Computed values

compound	symmetry	theory	N(E) within ~0.2 eV of E$_F$ [states/eV per atom]	near-E$_F$ spin polarization [%]	maximum spin magnetic moment on a single atom [μB]
VPt$_2$Se$_6$	#164	TM	0.366	68.77	1.494
MgSmPd$_4$In$_2$	#166	DFT (PBEsol)	1.587	71.87	5.353